* a-InGaZnO4, O atom (bonded to 2 In and 2 Ga; 3.44 Å from the defect) at interstitial H (charge -1; as a hydroxyl; nearest metals In at 2.6 Å, Zn at 2.6 Å, Ga at 2.7 Å, Ga at 2.8 Å and In at 3.0 Å): r2SCAN meta-GGA (remark: such values missed their lab check; a learned potential made the glass; metals trap two of the electrons, and in HSE06 such forms are almost never as stable as charge +1; includes a lasting rearrangement of the glass) electric quadrupole coupling constant C_Q of the O-17 nucleus 2.27 MHz, EFG asymmetry parameter η 0.33